Computed values

Calculations on Ta2CN (space group Cmc21) with DFT (PBEsol) yield a ΔH$_{f}$ of -0.8 eV/atom.